crystal & case & theory & remark & result \\
\hline
a-GaZnO (Ga:Zn = 1:2) & O atom (bonded to 1 Ga and 2 Zn; 1.60 Å from the defect) at interstitial H (charge +1; as a hydroxyl; nearest metals Zn at 2.2 Å, Ga at 2.5 Å, Zn at 2.5 Å, Zn at 2.9 Å and Ga at 3.0 Å) & r²SCAN & such values missed their lab check; a learned potential made the glass & ¹⁷O quadrupole coupling constant (C_Q) 3.28 MHz; EFG tensor asymmetry 0.87 \\
amorphous In-Ga-Zn oxide (In:Ga:Zn = 3:2:1) & O atom (bonded to 3 In and 1 Zn; 2.97 Å from the defect) at an O vacancy (charge 0; the missing O was bonded to 2 In, 1 Ga and 1 Zn; nearest metals Ga at 1.5 Å, In at 2.1 Å, In at 2.6 Å, Zn at 2.9 Å and Zn at 3.0 Å) & HSE06 on r2SCAN geometries & such values missed their lab check; a learned potential made the glass & ¹⁷O quadrupole coupling constant (C_Q) -3.93 MHz \\
a-InZnO (In:Zn = 1:2) & O atom (bonded to 1 In and 2 Zn; 3.56 Å from the defect) at an O vacancy holding one H (charge +1; as H on metal; the missing O was bonded to 1 In and 3 Zn; nearest metals Zn at 1.7 Å, Zn at 2.0 Å, Zn at 2.3 Å, In at 2.8 Å and In at 3.1 Å) & r²SCAN & such values missed their lab check; a learned potential made the glass; includes a lasting rearrangement of the glass & ¹⁷O quadrupole coupling constant (C_Q) 2.84 MHz; EFG tensor asymmetry 0.71 \\
amorphous Ga2O3 & O atom (of a hydroxyl; neighbours Ga at 2.05 Å (which has 6 O), Ga at 2.12 Å (5 O), Ga at 2.19 Å (5 O); H at 0.979 Å; 0.98 Å from the defect) at interstitial H (charge +1; as a hydroxyl; nearest metals Ga at 2.5 Å, Ga at 2.5 Å, Ga at 2.6 Å, Ga at 2.8 Å and Ga at 2.8 Å) & r²SCAN & such values missed their lab check; a learned potential made the glass & ¹⁷O quadrupole coupling constant (C_Q) -5.13 MHz; EFG tensor asymmetry 0.22 \\
a-InGaO (In:Ga = 1:5) & O atom (bonded to 1 In and 2 Ga; 3.31 Å from the defect) at interstitial H (charge -1; as a hydroxyl; nearest metals Ga at 2.6 Å, Ga at 2.6 Å, Ga at 2.7 Å, Ga at 2.8 Å and Ga at 3.0 Å) & r²SCAN & such values missed their lab check; a learned potential made the glass; metals trap two of the electrons, and in HSE06 such forms are almost never as stable as charge +1; includes a lasting rearrangement of the glass & ¹⁷O quadrupole coupling constant (C_Q) 6.05 MHz; EFG tensor asymmetry 0.33 \\
In-Ga-Zn oxide (amorphous, 2:3:1 metal atomic ratio) & O atom (bonded to 1 In and 2 Ga at 1.82 to 2.17 Å), defect-free, quenched sample 8 & r²SCAN & such values missed their lab check; a learned potential made the glass & ¹⁷O quadrupole coupling constant (C_Q) 4.73 MHz; EFG tensor asymmetry 0.57 \\
amorphous In-Ga-Zn oxide (In:Ga:Zn = 2:1:3) & O atom (bonded to 1 In and 2 Zn; to 2 In and 2 Zn without the defect; 2.70 Å from the defect) at an O vacancy (charge 0; the missing O was bonded to 3 In and 1 Zn; nearest metals In at 2.2 Å, In at 2.3 Å, Zn at 2.4 Å, Zn at 3.2 Å and Zn at 3.2 Å) & r²SCAN & such values missed their lab check; a learned potential made the glass; it may ionize in a larger cell; includes a lasting rearrangement of the glass; the sign means little, as η is near 1 & ¹⁷O quadrupole coupling constant (C_Q) 3.92 MHz; EFG tensor asymmetry 0.96 \\
a-GaZnO (Ga:Zn = 1:1) & O atom (bonded to 2 Ga and 2 Zn at 1.86 to 2.28 Å), defect-free, quenched sample 5 & r²SCAN & such values missed their lab check; a learned potential made the glass; the sign means little, as η is near 1 & ¹⁷O quadrupole coupling constant (C_Q) 3.59 MHz; EFG tensor asymmetry 0.93 \\
amorphous In-Zn oxide (In:Zn = 1:5) & O atom (bonded to 2 In and 2 Zn at 1.96 to 2.20 Å), defect-free, quenched sample 4 & HSE06 on r2SCAN geometries & such values missed their lab check; a learned potential made the glass; the sign means little, as η is near 1 & ¹⁷O quadrupole coupling constant (C_Q) -2.80 MHz \\
amorphous In-Ga-Zn oxide (In:Ga:Zn = 5:1:6) & O atom (bonded to 3 In and 1 Zn; 3.19 Å from the defect) at an O vacancy holding two H (charge 0; as two H on metals; the missing O was bonded to 4 Zn; nearest metals Zn at 1.9 Å, Zn at 1.9 Å, Zn at 1.9 Å, Zn at 2.2 Å and Ga at 3.5 Å) & r²SCAN & such values missed their lab check; a learned potential made the glass; the sign means little, as η is near 1 & ¹⁷O quadrupole coupling constant (C_Q) 1.88 MHz; EFG tensor asymmetry 0.97 \\
In-Ga-Zn oxide (amorphous, 1:4:1 metal atomic ratio) & O atom (of a hydroxyl; neighbours Zn at 2.09 Å (which has 4 O), In at 2.13 Å (5 O), Zn at 2.22 Å (5 O); H at 1.041 Å; 1.04 Å from the defect) at interstitial H (charge -1; as a hydroxyl; nearest metals Zn at 2.4 Å, Ga at 2.5 Å, In at 2.6 Å, Zn at 2.7 Å and Zn at 2.7 Å) & HSE06 on r2SCAN geometries & such values missed their lab check; a learned potential made the glass; it may ionize in a larger cell; metals trap two of the electrons, and in HSE06 such forms are almost never as stable as charge +1 & ¹⁷O quadrupole coupling constant (C_Q) -2.18 MHz; EFG tensor asymmetry 0.10 \\
In-Ga-Zn oxide (amorphous, 1:1:2 metal atomic ratio) & O atom (bonded to 1 In and 3 Zn at 1.96 to 2.28 Å), defect-free, quenched sample 7 & r²SCAN & such values missed their lab check; a learned potential made the glass & ¹⁷O quadrupole coupling constant (C_Q) 2.56 MHz; EFG tensor asymmetry 0.86 \\
In-Ga-Zn oxide (amorphous, 1:2:1 metal atomic ratio) & O atom (of a hydroxyl; neighbours Zn at 1.98 Å (which has 4 O), Zn at 2.07 Å (4 O); H at 0.974 Å; 0.97 Å from the defect) at interstitial H (charge -1; as a hydroxyl; nearest metals Zn at 2.5 Å, Zn at 2.5 Å, Ga at 2.6 Å, Ga at 2.6 Å and Ga at 2.9 Å) & LAK on r2SCAN geometries & such values missed their lab check; a learned potential made the glass; metals trap two of the electrons, and in HSE06 such forms are almost never as stable as charge +1; includes a lasting rearrangement of the glass & ¹⁷O quadrupole coupling constant (C_Q) -4.45 MHz; EFG tensor asymmetry 0.51 \\
amorphous In-Ga oxide (In:Ga = 2:1) & O atom (bonded to 3 In; 3.27 Å from the defect) at interstitial H (charge -1; as H on metal; nearest metals Ga at 1.6 Å, In at 2.1 Å, In at 2.6 Å, In at 3.2 Å and In at 3.5 Å) & HSE06 on r2SCAN geometries & such values missed their lab check; a learned potential made the glass; usually not the lowest form at this charge & ¹⁷O quadrupole coupling constant (C_Q) 4.91 MHz \\
a-InZnO (In:Zn = 2:1) & O atom (bonded to 2 In and 2 Zn; 3.11 Å from the defect) at an O vacancy holding two H (charge +2; as one H on metal and a hydroxyl; the missing O was bonded to 1 In and 2 Zn; nearest metals Zn at 1.7 Å, In at 2.1 Å, Zn at 2.5 Å, In at 3.4 Å and In at 3.5 Å) & HSE06 on r2SCAN geometries & such values missed their lab check; a learned potential made the glass; the sign means little, as η is near 1 & ¹⁷O quadrupole coupling constant (C_Q) 2.01 MHz \\
a-InGaO (In:Ga = 1:1) & O atom (bonded to 2 In and 2 Ga at 1.88 to 2.36 Å), defect-free, quenched sample 6 & HSE06 on r2SCAN geometries & such values missed their lab check; a learned potential made the glass & ¹⁷O quadrupole coupling constant (C_Q) 3.06 MHz \\
In-Ga-Zn oxide (amorphous, 10:1:1 metal atomic ratio) & O atom (bonded to 2 In, 1 Ga and 1 Zn; to 3 In and 1 Ga without the defect; 4.00 Å from the defect) at interstitial H (charge +1; as a hydroxyl; nearest metals Zn at 2.5 Å, In at 2.7 Å, In at 2.8 Å, In at 2.8 Å and In at 3.4 Å) & LAK on r2SCAN geometries & such values missed their lab check; a learned potential made the glass & ¹⁷O quadrupole coupling constant (C_Q) 2.81 MHz \\
In-Ga-Zn oxide (amorphous, 3:1:1 metal atomic ratio) & O atom (bonded to 2 In; to 3 In without the defect; 1.92 Å from the defect) at an O vacancy with one H 3.6 Å away (charge -1; as H on metal; the missing O was bonded to 3 In; the metals nearest to the vacant site are Ga at 1.7 Å, In at 1.7 Å, In at 2.3 Å, In at 3.1 Å and In at 3.1 Å) & r²SCAN & such values missed their lab check; a learned potential made the glass; it may ionize in a larger cell; metals trap two of the electrons, and in HSE06 such forms are almost never as stable as charge +1 & ¹⁷O quadrupole coupling constant (C_Q) 4.72 MHz; EFG tensor asymmetry 0.77 \\
a-InZnO (In:Zn = 5:1) & O atom (bonded to 3 In; to 4 In without the defect; 3.73 Å from the defect) at interstitial H (charge -1; as a hydroxyl; nearest metals In at 2.7 Å, In at 2.7 Å, In at 2.9 Å, In at 3.3 Å and In at 3.3 Å) & HSE06 on r2SCAN geometries & such values missed their lab check; a learned potential made the glass; metals trap two of the electrons, and in HSE06 such forms are almost never as stable as charge +1; includes a lasting rearrangement of the glass & ¹⁷O quadrupole coupling constant (C_Q) 4.89 MHz \\
amorphous In-Ga oxide (In:Ga = 3:1) & O atom (bonded to 1 In and 2 Ga at 1.87 to 2.09 Å), defect-free, quenched sample 6 & r²SCAN & such values missed their lab check; a learned potential made the glass & ¹⁷O quadrupole coupling constant (C_Q) 5.56 MHz; EFG tensor asymmetry 0.29 \\
a-GaZnO (Ga:Zn = 5:1) & O atom (bonded to 2 Ga and 1 Zn at 1.83 to 1.95 Å), defect-free, quenched sample 7 & r²SCAN & such values missed their lab check; a learned potential made the glass & ¹⁷O quadrupole coupling constant (C_Q) 5.17 MHz; EFG tensor asymmetry 0.23 \\
a-InZnO (In:Zn = 1:1) & O atom (bonded to 3 In and 1 Zn; 2.63 Å from the defect) at an O vacancy holding two H (charge 0; as two H on metals; the missing O was bonded to 2 In and 2 Zn; nearest metals Zn at 2.0 Å, In at 2.1 Å, Zn at 2.5 Å, In at 2.7 Å and In at 3.4 Å) & HSE06 on r2SCAN geometries & such values missed their lab check; a learned potential made the glass; the structure isn't a minimum in HSE06 & ¹⁷O quadrupole coupling constant (C_Q) -1.49 MHz \\
a-InZnO (In:Zn = 1:3) & O atom (bonded to 4 Zn; 3.39 Å from the defect) at an O vacancy (charge +2; the missing O was bonded to 1 In and 3 Zn; nearest metals Zn at 2.2 Å, Zn at 2.2 Å, In at 2.6 Å, Zn at 2.6 Å and Zn at 3.5 Å) & HSE06 on r2SCAN geometries & such values missed their lab check; a learned potential made the glass & ¹⁷O quadrupole coupling constant (C_Q) 3.76 MHz \\
low-density a-InGaZnO$_4$ model with ρ = 4.75 g·cm⁻³ & O atom (neighbours Ga at 1.83 Å (which has 4 O), Zn at 1.88 Å (4 O), In at 2.26 Å (5 O); 3.76 Å from the defect) at an O vacancy holding two H (charge 0; as two H on metals; the missing O was bonded to 1 In and 3 Zn; nearest metals Zn at 1.8 Å, In at 1.9 Å, Zn at 2.0 Å, Zn at 3.2 Å and Zn at 3.2 Å) & r²SCAN & such values missed their lab check; a learned potential made the glass; includes a lasting rearrangement of the glass & ¹⁷O quadrupole coupling constant (C_Q) 4.55 MHz; EFG tensor asymmetry 0.49 \\
amorphous In2O3 & O atom (bonded to 4 In at 2.15 to 2.34 Å), defect-free, quenched sample 5 & HSE06 on r2SCAN geometries & such values missed their lab check; a learned potential made the glass & ¹⁷O quadrupole coupling constant (C_Q) -3.31 MHz \\
In-Ga-Zn oxide (amorphous, 1:3:6 metal atomic ratio) & O atom (bonded to 1 In, 1 Ga and 2 Zn at 1.92 to 2.17 Å), defect-free, quenched sample 8 & HSE06 on r2SCAN geometries & such values missed their lab check; a learned potential made the glass & ¹⁷O quadrupole coupling constant (C_Q) -2.06 MHz \\
In-Ga-Zn oxide (amorphous, 5:1:3 metal atomic ratio) & O atom (neighbours Ga at 1.84 Å (which has 4 O), Zn at 1.94 Å (4 O), Zn at 2.20 Å (5 O), Zn at 2.40 Å (5 O); 3.26 Å from the defect) at an O vacancy (charge +2; the missing O was bonded to 2 In and 2 Zn; nearest metals Zn at 2.4 Å, In at 2.6 Å, Zn at 2.6 Å, In at 2.7 Å and In at 3.3 Å) & LAK on r2SCAN geometries & such values missed their lab check; a learned potential made the glass; includes a lasting rearrangement of the glass & ¹⁷O quadrupole coupling constant (C_Q) 2.89 MHz; EFG tensor asymmetry 0.66 \\
a-InGaO (In:Ga = 1:2) & O atom (bonded to 3 Ga at 1.85 to 1.92 Å), defect-free, quenched sample 4 & r²SCAN & such values missed their lab check; a learned potential made the glass & ¹⁷O quadrupole coupling constant (C_Q) 6.55 MHz; EFG tensor asymmetry 0.16 \\
amorphous Ga-Zn oxide (Ga:Zn = 2:1) & O atom (bonded to 2 Ga and 1 Zn at 1.86 to 1.99 Å), defect-free, quenched sample 5 & HSE06 on r2SCAN geometries & such values missed their lab check; a learned potential made the glass & ¹⁷O quadrupole coupling constant (C_Q) 3.44 MHz \\